Computed values

crystal, functional, remark, result
surface reaction BH2Cl_ads → BHCl_ads + H_ads on single-crystal Mo(111), harmonic transition-state theory on rev-vdW-DF2, "this method missed its lab check on barriers; the barrier may be far too high, as the path may not begin at the reactant's lowest pose; a reactant or product has no intact minimum; further bonds break past the saddle", "decadic logarithm of the forward rate coefficient in s⁻¹ at 200 °C 9.7; decadic logarithm of the forward rate coefficient in s⁻¹ at 300 °C 10.3; decadic logarithm of the forward rate coefficient in s⁻¹ at 400 °C 10.8; log10 γ at 300 °C, γ = reaction probability per gas-surface collision 0.0"
the reaction CCHC(O)CHC* → CCHCO* + CHC* on Rh(211), harmonic transition-state theory on rev-vdW-DF2, this method missed its lab check on barriers, "decadic logarithm of the forward rate coefficient in s⁻¹ at 200 °C 8.0; decadic logarithm of the forward rate coefficient in s⁻¹ at 300 °C 8.9; decadic logarithm of the forward rate coefficient in s⁻¹ at 400 °C 9.6; log10 of the reverse rate constant in s⁻¹ at 300 °C, per site at unit coverages 2.0"